Simulation summary

| Crystal | Case | Theory | Remark | Result |
|---|---|---|---|---|
| adsorbed iridium cluster of 2 atoms on clean α-Al₂O₃(0001) | unreacted on the surface | HSE06+D3(BJ)//r2SCAN+rVV10 | the same calculation in r2SCAN+rVV10 missed its lab check; the heaped form may be barely stable, or a saddle; the flat form isn't level | energy of the heaped or upright form less the flat-lying form 0.80 eV |
| gas-phase dissociative ionization e⁻ + MoOCl(OMe) → MoOCl⁺ + OCH3 + 2 e⁻ | - | B2GP-PLYP-D3(BJ)//ωB97X-D3(BJ) | not checked against measurements | 0 K thermochemical threshold energy 12.42 eV |
| RP-phase Sr₅Ti₄O₁₃ | (001) film clamped to the lattice of SrRuO3, space group Ccc2, the ideal Ruddlesden-Popper cell's axes a ≤ b | PBEsol on r2SCAN+rVV10 geometries | not checked against measurements; its symmetry isn't settled | average a-axis dynamical effective charge of oxygen -3.14 e; bb component of the Born effective charge tensor averaged over O sites -3.14 e; avg. O Born effective charge (BEC, cc component) -3.01 e |
| In-Ga-Zn oxide (amorphous, 1:1:4 metal atomic ratio) | Zn atom (bonded to 4 O; 3.51 Å from the defect) at an O vacancy holding two H (charge +2; as one H on metal and a hydroxyl; the missing O was bonded to 1 In and 3 Zn; nearest metals Zn at 1.9 Å, Zn at 2.0 Å, Zn at 2.4 Å, In at 2.6 Å and Ga at 3.1 Å) | r2SCAN | such values missed their lab check; a learned potential made the glass | ⁶⁷Zn NQCC (C_Q) -39.5 MHz; EFG tensor asymmetry 0.69 |